DFT results

Crystal & Space group & Theory & Onset of direct absorption at 1 per μm [eV] & Computed onset above band gap [eV] & Onset of direct absorption at 10 per μm [eV] & Direct absorption at 589 nm [per μm] & Efficiency of an ideal solar cell 0.5 μm thick by direct absorption [%] \\
\hline
Mg$_2$FeAsO$_6$ & R3 & r²SCAN+U shifted to the HSE06 gap & 3.88 & 0.20 & 4.08 & 0.00 & 0.2 \\
Cl6 Fr1 I1 & No. 166 & r²SCAN+rVV10 shifted to the HSE06 gap & 2.91 & 0.05 & 2.97 & 0.00 & 5.6 \\
lead cadmium fluoride (PbCd$_2$F$_8$) & I$\bar{4}$2m & r²SCAN shifted to the HSE06 gap & 4.14 & 0.61 & 4.69 & 0.00 & 0.0 \\
rubidium hydrosulfide & P2$_1$/m & r²SCAN+rVV10 shifted to the HSE06 gap & 4.36 & 0.04 & 5.21 & 0.00 & 0.0 \\
Ga5O7(OH) & P63mc & r²SCAN shifted to the HSE06 gap & 4.68 & 0.32 & 5.74 & 0.00 & 0.0 \\
Ba$_2$PuO$_2$(AsO$_4$)$_2$ & C2/m & r²SCAN shifted to the HSE06 gap & 3.55 & 0.10 & 5.27 & 0.00 & 0.5 \\
C$_{18}$H$_{28}$CoN$_{14}$O$_2$S$_2$ & P$\bar{1}$ & r²SCAN+rVV10 shifted to the HSE06 gap & 4.95 & 1.05 & 5.02 & 0.00 & 0.0 \\
K4P2S6·4H2O & P21/c & r²SCAN shifted to the HSE06 gap & 4.33 & 0.28 & 4.66 & 0.00 & 0.0 \\
FeP$_2$TeO$_8$ & P$\bar{1}$ & r²SCAN+U shifted to the HSE06 gap & 3.37 & 0.27 & 4.96 & 0.00 & 1.3 \\
H9 Mn1 Na2 & No. 189 & r²SCAN shifted to the HSE06 gap & 5.57 & 0.32 & 5.92 & 0.00 & 0.0 \\
cesium mercury cadmium fluoride (Cs$_3$Hg$_2$CdF$_9$) & P$\bar{3}$m1 & r²SCAN shifted to the HSE06 gap & 5.09 & 1.89 & 5.55 & 0.00 & 0.3 \\
iron indium fluoride (FeInF$_3$) & I4/mcm & r²SCAN+U shifted to the HSE06 gap & 3.74 & 0.92 & 4.08 & 0.00 & 0.4 \\